First-principles data

According to DFT-HSE06, a neutral O interstitial defect in Nb2HfB4 in Immm, no. 71 (35 atoms per supercell) has a D(E) averaged from about 0.4 eV below to about 0.4 eV above E_F of 0.155 states/eV per atom.
At the HISS level, Y substituting for Mo (12-fold site) in Mo3B2 in P4/mbm, no. 127 (16.7% Y substitution) shows a D(E) averaged from about 0.4 eV below to about 0.4 eV above E_F of 0.344 states/eV per atom.
According to HSE12s, a neutral Nb vacancy (site 2 of 2) in ZrNb4CrC6 in P2/m (24-atom cell) (remark: not the ground state) has a D(E) averaged from about 0.4 eV below to about 0.4 eV above E_F of 0.208 states/eV per atom, a spin polarization around the Fermi energy of 16.98 %, a total magnetic moment per cell of 4.296 Bohr magnetons and a maximum local spin moment of 2.618 Bohr magnetons.
According to DFT-PBEsol, a neutral Pd-site vacancy (next to 6 Pd and 6 Pt) in Pd3Pt4 in Immm, no. 71 (35 atoms per supercell) has a D(E) averaged from about 0.4 eV below to about 0.4 eV above E_F of 1.560 states/eV per atom.
At the DFT (LDA) level, SnSi3CGe3 in Pmm2 shows a D(E) averaged from about 0.4 eV below to about 0.4 eV above E_F of 0.142 states/eV per atom.
According to rSCAN, Cd2Sc3Ag in P4/mmm has a D(E) averaged from about 0.4 eV below to about 0.4 eV above E_F of 0.870 states/eV per atom.
At the HSE12s level, Ag6Ca5Sr in P2/m, no. 10 shows a D(E) averaged from about 0.4 eV below to about 0.4 eV above E_F of 0.598 states/eV per atom.
At the DFT-r2SCAN level, GaZnMgY3 in Cm, no. 8 shows a D(E) averaged from about 0.4 eV below to about 0.4 eV above E_F of 0.651 states/eV per atom, a G_VRH of 35.32 GPa, a Hill-averaged Young's modulus of 88.39 GPa, a ΔE_mix vs. P-3m1 Y3Zn2Ga and P-3m1 Y3Mg2Ga of -12.06 meV atom⁻¹, a polycrystalline Poisson's ratio ν (Hill average) of 0.251 and a longitudinal wave speed c_L in a polycrystal of 4.645 km/s.
At the DFT-HSE06 level, GaAl4Pt in P4/mmm, no. 123 shows a D(E) averaged from about 0.4 eV below to about 0.4 eV above E_F of 0.233 states/eV per atom.
According to SCAN+rVV10, C substituting for N in In2La6N in Fm-3m, no. 225 (1/4 substitution) has a D(E) averaged from about 0.4 eV below to about 0.4 eV above E_F of 0.904 states/eV per atom.
At the DFT-PBEsol level, Rh5Ru4 in I4/mmm, no. 139 shows a D(E) averaged from about 0.4 eV below to about 0.4 eV above E_F of 0.995 states/eV per atom.
At the LDA+U level, Fe2O3 in R-3c, no. 167 shows a D(E) averaged from about 0.4 eV below to about 0.4 eV above E_F of 0.333 states/eV per atom, a spin polarization around the Fermi energy of 10.81 % and a maximum local spin moment of 4.098 Bohr magnetons. In experiments on Fe2O3 (hematite, R-3c), the ordered moment is 4.9 μB (for Fe, bulk).